Simulation summary

Sc segregated at the Σ5 (210)[001] symmetric tilt grain boundary in fcc Ir, solute swapped for an Ir atom 2.8 Å from the plane of the boundary, one per 0.83 nm² of boundary area by r2SCAN (remark: this method missed its lab check) => energy change on moving the solute from a substitutional site in bulk Ir to the segregation site -0.22 eV
interfacial Zn in the Ir(111)/Ti-TiN(111) coincidence interface (Ti-terminated TiN), 1 solute per 1.02 nm², 16:13 surface unit cell match, twist angle 13.9°, TiN strain 0.8% and 0.8% by RPBE (remark: not checked against measurements; an idealized interface, with no sites tried inside the TiN) => segregation energy at the most stable site, relative to a substitutional site in bulk Ir (negative = favorable segregation) -0.19 eV
Zn segregant at the Ta-terminated Ir(111)/WC-type TaN(0001) coincidence interface, 1 solute per 1.02 nm², 16:13 surface unit cell match, twist angle 13.9°, TaN strain 2.7% and 2.7% by PBEsol (remark: not checked against measurements; an idealized interface, with no sites tried inside the TaN) => segregation energy at the most stable site, relative to a substitutional site in bulk Ir (negative = favorable segregation) -0.24 eV